With transition-state theory on rev-vdW-DF2//r2SCAN+rVV10 (no better than guessing on published processes), we obtain for the initial uptake of MoCl5 after the inhibitor trimethoxy(phenyl)silane (100 Pa; a full layer wherever it stays) on clean W(110) vs. a-Si₃N₄, σ(NH₂) = 4.3 nm⁻², σ(NH) = 4.3 nm⁻² (precursor pressure of 10 Pa) (remark: this method missed its lab check on sticking probabilities; first steps on ideal surfaces, not a film's selectivity; one patch of a glass that a learned potential made; the slab has a lower form; this approach missed its lab check on selectivity; uptake on Si3N4 may be too high; uptake on W(110) may be too high) a log10 of the uptake rate on W(110) over that on Si3N4 (250 °C) of 0.0 and a log10 of the uptake rate on W(110) over that on Si3N4 (400 °C) of 0.5.